DFT results

amorphous InGaZnO4, O atom (bonded to 2 In, 1 Ga and 1 Zn; 2.77 Å from the defect) at an O vacancy holding one H (charge -1; as H on metal; the missing O was bonded to 2 In and 1 Ga; nearest metals Ga at 2.1 Å, Ga at 2.3 Å, In at 2.6 Å, In at 2.8 Å and In at 3.5 Å); r2SCAN (remark: such values missed their lab check; a learned potential made the glass; it may ionize in a larger cell; metals trap two of the electrons, and in HSE06 such forms are almost never as stable as charge +1); ¹⁷O quadrupolar coupling constant C_Q 5.29 MHz; quadrupolar asymmetry 0.46